{"formula": "Rh(MeCp) adsorbed on Rh(211) precovered with 5.6 O per nm²", "case": "A = 1.07 nm²", "xc": "rev-vdW-DF2", "remark": "the search may have missed a lower arrangement of the layer", "nearest-neighbour distance from adsorbate Rh to surface Rh [angstrom]": 2.60, "maximum Rh–C bond distance in the adsorbate [angstrom]": 2.24, "maximum C–C bond distance in the adsorbate [angstrom]": 1.49}